{"compound": "reactant complex of the gas-phase reaction Ru(cymene) + Si(NH2)4 → RuH(NHSi(NH2)3)(cymene)", "system": "triplet; second reactant: a molecular model of an amino group; surface modeled: silicon nitride; cymene: p-cymene", "method": "PW6B95-D3(BJ)//ωB97X-D3(BJ) (ωB97X-V for some structures)", "remark": "not checked against measurements", "H − H(separated reactants) at 298 K [kJ mol⁻¹]": -107.8}
{"compound": "SiF4 adsorbed on TiN(111), with a full layer of NH in the places of the next N", "system": "coverage 1.08 per nm², intact", "method": "vdW-DF2", "remark": "not checked against measurements; an idealized termination", "adsorption energy E_ads (negative = exothermic) [eV]": -0.23}
{"compound": "TS(NbF₅ + H → NbF₄ + HF, gas-phase abstraction)", "system": "reaction path with spin multiplicity 2", "method": "ωB97X-D3(BJ)", "interatomic distance R(Nb-F) of the cleaving bond [angstrom]": 2.04, "bond order (Mayer) of the Nb–F bond undergoing cleavage": 0.55, "incipient H–F bond distance [angstrom]": 1.43, "Mayer bond order of the forming H-F bond": 0.27}
{"compound": "zinc-blende-type GaN alloyed with B at a cation fraction of 6.25%", "system": "zero stress, one Ga₄₅B₃N₄₈ special quasirandom structure (SQS)", "method": "r2SCAN+rVV10", "Bader charge of Ga (average) [e]": 1.65, "Bader charge of B (average) [e]": 2.19, "Bader charge of N (average) [e]": -1.69}
{"compound": "amorphous Si3N4 with 4.3 NH2 and 4.3 NH per nm²", "system": "(cyclopentadienyl)tris(dimethylamido)hafnium adsorbed on a full inhibitor layer of benzenethiol (bound by PhSH + NH2* → C6H5S* + NH3; 3.4 per nm²), 1.16 nm² cell, gas at 10 Pa", "method": "transition-state theory on r2SCAN+rVV10", "remark": "not checked against measurements; one patch of a glass that a learned potential made; the slab has a lower form; with estimated vibrations", "log10 of the fractional coverage of physisorbed or chemisorbed intact molecules in equilibrium with the gas at 250 °C, not counting reactions": -9.1}
{"compound": "a-HfO₂", "system": "reaction Hf-O + NH3 → Hf-NH2 + H-O of one molecule with one Hf-O bond, at one Hf–O–Hf bridge of 113° chosen for a low-energy transition state and product, scissile bond 1.92 Å, 7 O around the attacked Hf, 2 Hf around the leaving O", "method": "r2SCAN+rVV10", "remark": "not checked against measurements; a learned potential made the glass; other bonds change too; the search is unsure in glasses with a metal", "energy of the unreacted molecule adjacent to the bond vs. the isolated molecule and guest-free glass [eV]": -0.69}
{"compound": "Pb at the Σ9 (221)[1-10] symmetric tilt grain boundary in fcc Au", "system": "substituting for Au 2.5 Å from the boundary plane, one solute atom per 0.77 nm²", "method": "DFT (r2SCAN)", "remark": "this method missed its lab check", "solute binding energy relative to a substitutional site in bulk Au, negative if bound [eV]": -0.38}
{"compound": "gas-phase reaction SiH3Cl → SiH2 + HCl", "method": "ωB97M(2)//ωB97M-V", "remark": "not checked against measurements; the saddle lies below the separated products", "enthalpy of activation, ΔH‡, at T = 298 K for one step [kJ mol⁻¹]": 310.4}